Calculated properties

| Compound | Symmetry | System | Theory | Remark | Surface energy σ [J/m2] |
|---|---|---|---|---|---|
| AlTi4N3 | P63/mmc | (20-21) surface | r²SCAN | - | 2.36 |
| Zn8TiSi7Sb16(112) | I-4, No. 82 | - | r²SCAN | may be polar | 0.69 |
| Ga2AuZr(110) | P4/mmm, No. 123 | - | PBEsol | - | 1.61 |
| Ta4GeB | P4/nbm | (111) surface | r²SCAN | - | 2.70 |
| Ge2Te2Se(151) | Cmc21, No. 36 | - | r2SCAN+rVV10 | - | 0.36 |
| AuSiP(11-20) | R3m, No. 160 | - | r²SCAN | - | 0.88 |
| KAgBiCl5 | C2/c | (10-2) surface | r²SCAN | perhaps lowered by a distortion | 0.14 |
| Ba2MnRuO6 | C2/m | (101) surface | r²SCAN | - | 0.99 |